Computed values

Task: estimate the r²SCAN+rVV10 result for stannite Cu2CdGeSe4 in I-42m.
Answer: theoretical density 5.73 g/cm^3, signed distance to the hull of all other phases (positive above) 3 meV per atom and cohesive energy 3.45 eV atom⁻¹
Measurements on it find a density of 5.707 g/cm³ (stannite, 300 K, X-ray).

Task: estimate the r²SCAN+U result for Co8ScO4(PO4)3F4 in P1, No. 1.
Answer: elastic shear modulus 37 GPa and Young's modulus E 99 GPa

Q: What does r²SCAN+rVV10 give for C2F6 in C2/m?
A: The cell volume per atom is 11 A^3/atom.

Q: What does DFT (r2SCAN) give for the (10-12) face of ZrBeSi in P6_3/mmc, No. 194?
A: The surface energy per unit area is 2.1 J/m2.

Q: What does r²SCAN+rVV10 give for In27BiP26 in F-43m, No. 216?
A: The formation enthalpy is -0.3 eV atom⁻¹.

Q: What does DFT (r2SCAN) give for the (31-2) face of Pd6CuSb in C2/m, No. 12?
A: The surface energy per unit area is 1.3 J/m2.

Task: estimate the hybrid DFT (HSE06) result for Gd3NbO7 in Cmcm.
Answer: calculated bandgap 4.3 eV

Task: estimate the DFT (r2SCAN) result for LaMg5Zn2 in Immm, No. 71.
Answer: elastic shear modulus 26 GPa and Young's modulus E 67 GPa